Simulation summary

[r²SCAN with HSE06 band edges] InAlP2 [P-4m2, #115], point defect Cu_{In}, optimal growth conditions for doping, Cu at -0.08 eV and In at -0.54 eV on a chemical-potential scale where the pure elements are 0 (remark: not checked against measurements): ΔEf(q = +2) with the Fermi energy at the VBM = 2.39 eV, ΔEf(q = 0) with the Fermi energy at the VBM = 1.83 eV, ΔEf(q = -2) with the Fermi energy at the VBM = 3.53 eV
[r²SCAN+rVV10 with HSE06 band edges] 1T-HfS2 [P-3m1], Bi on S's site, in the growth that favours it most, with chemical potentials relative to the elements of 0 eV for Bi and -1.85 eV for S (remark: not checked against measurements): ΔEf(q = +4) with the Fermi energy at the VBM = -1.43 eV, ΔEf(q = +3) with the Fermi energy at the VBM = -0.99 eV, ΔEf(q = +2) with the Fermi energy at the VBM = -0.09 eV, ΔEf(q = +1) with the Fermi energy at the VBM = 0.76 eV, ΔEf(q = 0) with the Fermi energy at the VBM = 2.01 eV, ΔEf(q = -1) with the Fermi energy at the VBM = 3.35 eV
[r²SCAN with HSE06 band edges] alpha-gallium oxide [R-3c, #167], point defect Ca_{Ga}, optimal growth conditions for doping, Ca at -5.74 eV and Ga at -3.53 eV on a chemical-potential scale where the pure elements are 0 (remark: not checked against measurements): ΔEf(q = +1) with the Fermi energy at the VBM = 2.79 eV, ΔEf(q = -1) with the Fermi energy at the VBM = 4.29 eV, defect formation enthalpy with the Fermi energy at midgap = 1.97 eV
[r²SCAN with HSE06 band edges] Si2CN4 [Aea2], interstitial Pt, in the growth that favours it most, with chemical potentials relative to the elements of 0 eV for Pt (remark: a lower state may be missing; not checked against measurements): ΔEf(q = +1) with the Fermi energy at the VBM = 1.50 eV, ΔEf(q = 0) with the Fermi energy at the VBM = 3.15 eV, ΔEf(q = -1) with the Fermi energy at the VBM = 6.78 eV, ΔEf(q = -2) with the Fermi energy at the VBM = 10.38 eV, defect formation enthalpy with the Fermi energy at midgap = 3.15 eV
[r²SCAN with HSE06 band edges] InAl7N8 [Cm, #8], point defect Si_{i}, ordered alloy, Δμ_Si = -2.71 eV relative to the elemental phase (remark: a lower state may be missing; not checked against measurements): ΔEf(q = +1) with the Fermi energy at the VBM = 7.57 eV, ΔEf(q = 0) with the Fermi energy at the VBM = 10.60 eV
[r²SCAN with HSE06 band edges] InAl3As4 [P-43m, #215], point defect C_{In}, ordered alloy, under the most favorable growth conditions for the defect, Δμ_C = 0 eV and Δμ_In = -0.78 eV relative to the elemental phases (remark: not checked against measurements): ΔEf(q = +1) with the Fermi energy at the VBM = 3.15 eV, ΔEf(q = 0) with the Fermi energy at the VBM = 4.45 eV, ΔEf(q = -1) with the Fermi energy at the VBM = 6.12 eV, defect formation enthalpy with the Fermi energy at midgap = 4.23 eV
[r²SCAN with HSE06 band edges] HZO [P21, #4], point defect Fe_{i}, atomically ordered alloy, growth limit most favourable to defect formation, iron chemical potential of 0 eV measured from the element (remark: a lower state may be missing; not checked against measurements): ΔEf(q = +4) with the Fermi energy at the VBM = -6.07 eV, ΔEf(q = +3) with the Fermi energy at the VBM = -4.86 eV, ΔEf(q = +2) with the Fermi energy at the VBM = -2.66 eV, ΔEf(q = +1) with the Fermi energy at the VBM = 0.42 eV, ΔEf(q = 0) with the Fermi energy at the VBM = 4.59 eV, ΔEf(q = -1) with the Fermi energy at the VBM = 8.87 eV
[r²SCAN with HSE06 band edges] GaAl7N8 [Cm], Au on Al's site, an ordered alloy, on the 2a site with 4 N neighbours at a mean 1.90 Å, in the growth that favours it most, with chemical potentials relative to the elements of -0.17 eV for Au and -2.23 eV for Al (remark: not checked against measurements): ΔEf(q = +2) with the Fermi energy at the VBM = 5.01 eV, ΔEf(q = +1) with the Fermi energy at the VBM = 5.22 eV, ΔEf(q = 0) with the Fermi energy at the VBM = 6.51 eV, ΔEf(q = -1) with the Fermi energy at the VBM = 8.65 eV, ΔEf(q = -2) with the Fermi energy at the VBM = 11.55 eV, defect formation enthalpy with the Fermi energy at midgap = 6.03 eV